Computed values

Within r²SCAN+rVV10, the etch step *Al + *OH + HI(g) → *Al-I + H2O(g) (HI turning OH into H2O) on AlN(10-10) with each topmost Al capped by one OH and each topmost N by one H (periodic slab with a lateral area of 0.93 nm²) (remark: the surface is metastable, as it has a lower form) is found to have an outward surface dipole change per cell from before to after the step, with any gas-phase product removed of -0.19 e Å.

F on O's site next to Ge on La's site in hexagonal La2O3 (P-3m1) (charge +1, spin 1/2, on the O site with 6 La at a mean 2.73 Å, about Cs symmetry, nucleus: La with 6 O at 2.33 to 2.69 Å and 1 F at 2.69 Å, 3.97 Å from the atom with the most spin, mean of 2 alike) was studied in HSE06 (remark: this charge is never the stable one), where its atomic spin population (Voronoi partitioning) equals 0.005 electrons, its p-projected spin magnetization within the atom's PAW sphere equals 0.001 electrons, its d-orbital spin population in the atom's PAW sphere equals 0.002 electrons and its f-projected spin magnetization within the atom's PAW sphere equals 0.001 electrons.

Within harmonic transition-state theory on rev-vdW-DF2, the surface reaction Ir(CH<sub>2</sub>CHCH<sub>2</sub>)(CO)<sub>3</sub>(ads) → Ir(CH<sub>2</sub>CHCH<sub>2</sub>)(CO)<sub>2</sub>(ads) + CO(ads) on CH<sub>2</sub>CHCH<sub>2</sub>-covered Ir(211) (2.2 CH<sub>2</sub>CHCH<sub>2</sub> per nm²) (simulation cell of 1.82 nm² in the surface plane) (remark: this method missed its lab check on clean surfaces' barriers; it may split as it lands; may be too fast, as any rise to the separated fragments isn't counted) is found to have a log10 of the forward rate constant in s⁻¹ at 200 °C of 9.4, a log10 of the forward rate constant in s⁻¹ at 300 °C of 9.7 and a log10 of the forward rate constant in s⁻¹ at 400 °C of 10.0.

AlH(CH<sub>3</sub>)Cl + BH<sub>3</sub> → AlH<sub>2</sub>Cl + BH<sub>2</sub>CH<sub>3</sub> (gas-phase ligand exchange) was studied in ωB97X-D3(BJ), where its Al–C interatomic distance for the bond that reacts in the first reactant equals 1.94 Å, its Mayer's bond order for the reacting aluminum-carbon bond in the first-listed reactant equals 1.10, its Hirshfeld charge q_Al in reactant 1 equals 0.55 e, its separation between the B and H atoms of the second reactant's reacting bond equals 1.20 Å, its Mayer bond order of the reacting B-H bond in the second reactant equals 0.98 and its Hirshfeld charge at the B center of the second reactant equals 0.18 e.

Dissolved Zr in orthorhombic rhodium silicide (#62) (chemical potentials bounded by the elemental phases or spontaneous vacancy formation, competing compounds not considered) was studied in RPBE on r²SCAN geometries (remark: the same calculation in r2SCAN missed its lab check; may not be converged with the cell's size; this route is in doubt), where its activation energy for Rh-vacancy-mediated diffusion at equilibrium under Rh-rich conditions, referenced to the most stable site equals 6.51 eV and its equilibrium activation energy Q for diffusion via Rh vacancies in the Si-rich limit, measured from its lowest-energy site equals 3.22 eV.

Within LAK on r²SCAN geometries, zinc-doped germanium (Fd-3m) with a substitutional dopant concentration of 3.4×10²⁰ cm⁻³ (0.781 at.%) (neutral dopants in a periodic supercell, undoped r2SCAN lattice parameters, without SOC, CBM taken at L) (remark: not checked against measurements) is found to have a distance of E<sub>F</sub> below the VB edge of 0.276 eV and a Fermi level position below the conduction band minimum of 0.926 eV.

Within r2SCAN, an O atom (bonded to 1 In, 1 Ga and 2 Zn; 2.50 Å from the defect) at an O vacancy with one H 2.4 Å away (charge -1; as H on metal; the missing O was bonded to 2 Ga and 1 Zn; the metals nearest to the vacant site are Zn at 1.4 Å, Ga at 1.4 Å, Ga at 2.0 Å, Zn at 3.4 Å and Zn at 3.7 Å) in non-crystalline InGaZnO<sub>4</sub> formed by cooling at 3 kelvin per picosecond (remark: such values missed their lab check; a learned potential made the glass; it may ionize in a larger cell; metals trap two of the electrons, and in HSE06 such forms are almost never as stable as charge +1) is found to have a NQCC C_Q for ¹⁷O of 1.96 MHz and an EFG asymmetry parameter η of 0.53.

HF<sub>2</sub>⁻ attack on cluster-modeled low-k organosilicate (Si(OH)<sub>3</sub>-CH<sub>3</sub>) in water with Si-C bond rupture (6 additional explicit water molecules, 1 M etchant, associative mechanism) was studied in PBE0-D3(BJ)/SMD//B3LYP-D4 (remark: this method missed its lab check; the change with temperature is unreliable), where its per-bond log10 TST rate (rate in s⁻¹) for 1 M etchant at T = 80 °C equals -11.4.

Within PBE0-D3(BJ)/SMD//B3LYP-D4, Si nitride Si-N scission by HF (Si(OH)<sub>3</sub>-NH<sub>2</sub> cluster, aqueous phase) (microsolvated with 1 extra H2O, 1 mol·L⁻¹ etchant, associative (via adduct)) (remark: this method missed its lab check) is found to have a ΔG<sub>RC</sub> relative to isolated reactants (T = 25 °C) of 3.3 kJ mol⁻¹, an activation free energy from the separated reactants to the first transition state (Si–F bond formation) at 25 °C of 28.1 kJ mol⁻¹, a Gibbs free energy change for forming the intermediate adduct from the separated reactants at 25 °C of -49.6 kJ mol⁻¹, a relative free energy of TS2 at 25 °C (Si-N cleavage, separated reactants taken as zero) of -30.0 kJ mol⁻¹ and a ΔG of the product complex vs. separated reactants (25 °C) of -52.0 kJ mol⁻¹.

Within r2SCAN, vacancy-mediated migration of Hf in cubic nickel monoaluminide (#221) (starting pair Hf_Ni–V_Ni, lowest pair with Hf at Al's site, elemental or spontaneous-vacancy rich limits, no competing compounds) (remark: this method missed its lab check; an upper bound; diffusion in real samples may be far faster) is found to have an activation energy for diffusion including vacancy formation in the nickel-rich limit of 3.39 eV and an activation energy for diffusion including vacancy formation in the aluminum-rich limit of 2.34 eV.

Within r²SCAN on HSE06 geometries, Al on Ge's site next to Si on Ge's site in α-quartz GeO2 (P3121) (charge 0, spin 1/2, about C1 symmetry, nucleus: Ge with 4 O at 1.72 to 1.82 Å, 1.82 Å from the atom with the most spin) (remark: HSE06, which gave the structure, may spread the hole too far; the isotropic part lacks core polarization) is found to have an a<sub>iso</sub>(⁷³Ge) of 13.7 MHz and an anisotropic ⁷³Ge hyperfine coupling constant b (A∥ = a + 2b) of 0.36 MHz.

the reaction N2H4* → 2 NH2* on Ru(10-15) precovered with 1.2 dmpd per nm² (1.69 nm² cell, dmpd: 2,4-dimethylpentadienyl) was studied in optB88-vdW//rev-vdW-DF2 (remark: not checked against measurements), where its reaction energy relative to isolated adsorbed species, without coadsorbate interactions equals -2.44 eV.

the reaction Si2Cl6* → 2 SiCl3* on Si-terminated PtSi(011) (axes b < a < c) precovered with 3.8 CH3 per nm² (1.58 nm² cell) was studied in RPBE//rev-vdW-DF2 (remark: the path may rise further; only an estimate, as no saddle converged; further bonds break past the saddle; the reactant is unbound in this method, so this means little), where its barrier height from the adsorbed reactant to the transition state equals 1.16 eV.

the aqueous SiH<sub>2</sub>(OH)-H + F⁻ reaction (Si–H scission) (3 additional explicit water molecules, 1 M etchant, associative mechanism) was studied in ωB97M-V/SMD//B3LYP-D4 (remark: this method missed its lab check), where its E<sub>elec</sub>(RC) rel. to isolated reactants equals -40.9 kJ mol⁻¹, its ΔE<sub>elec</sub> of TS1 (Si-F formation) vs. separated reactants equals -27.6 kJ mol⁻¹, its E<sub>el</sub>(INT1, adduct) − E<sub>el</sub>(separated reactants) equals -35.1 kJ mol⁻¹, its electronic energy of IM2 (bond cleaved, new group attached to the centre) with respect to the isolated reactants equals 28.2 kJ mol⁻¹, its electronic energy of the third transition state (hydrogen transfer) with respect to the separated reactants equals 37.6 kJ mol⁻¹ and its electronic energy ΔE of the product complex referenced to the free reactants equals -85.8 kJ mol⁻¹.

Within ωB97M-V//ωB97X-D3(BJ), the gas-phase dissociative ionization e⁻ + MgCp(OtBu) → Mg(OtBu)⁺ (rearranged) + Cp + 2 e⁻ (remark: not checked against measurements) is found to have a thermochemical onset at 0 K of 10.57 eV.

Within optB88-vdW//rev-vdW-DF2, the reaction BHOC(CH3)(CHC(CH3)(O))* → acac* + BH* on Rh(100) (acac: acetylacetonate) (remark: the same calculation in rev-vdW-DF2 missed its lab check; a bond is so stretched that an adsorbate may be little more than its pieces; a lower path, on which other bonds change too, may exist; the barrier may be far too high, as the path may not begin at the reactant's lowest pose; further bonds break past the saddle) is found to have a barrier height from the adsorbed reactant to the transition state of 0.87 eV.

Within r²SCAN+rVV10, the short-circuited Mo(110)/Pca2_1-Hf<sub>0.5</sub>Zr<sub>0.5</sub>O<sub>2</sub>(001)/Mo(110) heterostructure (8 cation planes thick, ordered alloy, bcc Mo strained to fit the film, abrupt single-domain model, polarization counted from cubic fluorite, with Mg in place of all the outermost cations and 1 O removed for each outermost cation at its top interface, polarized toward the top interface, at the interface that the polarization points toward) (remark: not checked against measurements; the film became distorted at an interface; the film reconstructed here) is found to have an interfacial Mg–Mo contact density (Mg in the film, Mo in the electrode) of 18.9 per nm², a minimum distance between Mg in the film and Mo in the electrode of 2.96 Å and an average contact length d<sub>avg</sub> from magnesium in the film to molybdenum in the electrode of 3.23 Å.

Within r2SCAN, a Zn atom (bonded to 4 O at 1.93 to 2.09 Å) in a-Ga-Zn-O (cation ratio Ga:Zn = 1:2) (no defects, quench #6) (remark: such values missed their lab check; a learned potential made the glass; the sign means little, as η is near 1) is found to have a ⁶⁷Zn quadrupolar coupling constant C_Q of 15.7 MHz and an EFG asymmetry parameter η of 1.

Within HSE06 on r²SCAN geometries, an O atom (bonded to 2 In and 3 Zn; 2.96 Å from the defect) at an O vacancy (charge 0; the missing O was bonded to 4 Zn; nearest metals Zn at 1.7 Å, Zn at 1.7 Å, Zn at 1.8 Å, Zn at 2.4 Å and Zn at 3.2 Å) in a-In-Zn-O (cation ratio In:Zn = 1:5) (remark: such values missed their lab check; a learned potential made the glass) is found to have a NQCC C_Q for ¹⁷O of 1.79 MHz.

An O atom (bonded to 1 In and 2 Ga; 2.44 Å from the defect) at an O vacancy with one H 3.0 Å away (charge -1; as H on metal; the missing O was bonded to 3 Ga; the metals nearest to the vacant site are Ga at 1.4 Å, Ga at 1.7 Å, Ga at 2.2 Å, Ga at 3.5 Å and Ga at 3.5 Å) in amorphous In-Ga oxide (In:Ga = 1:5) was studied in r2SCAN (remark: such values missed their lab check; a learned potential made the glass; metals trap two of the electrons, and in HSE06 such forms are almost never as stable as charge +1; includes a lasting rearrangement of the glass), where its NQCC C_Q for ¹⁷O equals 4.58 MHz and its EFG asymmetry parameter η equals 0.03.

a single iridium atom on the (110) face of niobium was studied in transition-state theory on RPBE with r²SCAN+rVV10's prefactor (remark: the same calculation in r2SCAN+rVV10 missed its lab check on barriers), where its jump rate per path along the easiest diffusion direction at 25 °C equals 140 s⁻¹, its jump rate per path along the easiest diffusion direction at 100 °C equals 13000 s⁻¹, its jump rate per path along the easiest diffusion direction at 250 °C equals 2.4e+06 s⁻¹ and its jump rate per path along the easiest diffusion direction at 400 °C equals 4.3e+07 s⁻¹.

An O atom (bonded to 3 In and 2 Zn; to 3 In and 1 Zn without the defect; 3.93 Å from the defect) at an O vacancy (charge +2; the missing O was bonded to 2 In and 2 Zn; nearest metals Zn at 2.0 Å, In at 2.2 Å, Zn at 2.3 Å, In at 2.4 Å and In at 3.6 Å) in amorphous In-Zn oxide (In:Zn = 2:1) was studied in HSE06 on r²SCAN geometries (remark: such values missed their lab check; a learned potential made the glass; includes a lasting rearrangement of the glass), where its NQCC C_Q for ¹⁷O equals -1.83 MHz.

An O atom (bonded to 3 Ga; 2.76 Å from the defect) (the higher in coupling of 2 such) at an O vacancy holding one H (charge +1; as H on metal; the missing O was bonded to 3 Ga; nearest metals Ga at 1.9 Å, Ga at 2.2 Å, Ga at 2.6 Å, Ga at 2.7 Å and Ga at 2.9 Å) in Ga<sub>2</sub>O<sub>3</sub> with an amorphous structure was studied in HSE06 on r²SCAN geometries (remark: such values missed their lab check; a learned potential made the glass), where its NQCC C_Q for ¹⁷O equals 5.48 MHz.

Within r2SCAN, an O atom (bonded to 4 In; 2.36 Å from the defect) at an O vacancy with one H 2.3 Å away (charge -1; as H on metal; the missing O was bonded to 1 In and 2 Zn; the metals nearest to the vacant site are Zn at 1.5 Å, Zn at 1.6 Å, In at 1.8 Å, In at 3.0 Å and In at 3.7 Å) in a-In-Zn-O (cation ratio In:Zn = 5:1) (remark: not checked against measurements; a learned potential made the glass; it may ionize in a larger cell; metals trap two of the electrons, and in HSE06 such forms are almost never as stable as charge +1; without the cell's charged background, about 0.2 eV higher per unit of positive charge; with the core hole its sign may differ) is found to have an O 1s BE shift (initial state only) vs. mean O BE of the defect-free film of -0.22 eV and an initial-state contribution to the O 1s binding energy shift, referenced to the same atom with no defect present of -0.31 eV.